AM05 run on orthorhombic ordered Hf₂.₅Zr₀.₅ZnO in Amm2 (remark: doubtful: it includes the strain energy of another functional's geometry) finished: formation energy referenced to the Cmcm phases of Zr₃ZnO and Hf₃ZnO = 0.327 meV atom⁻¹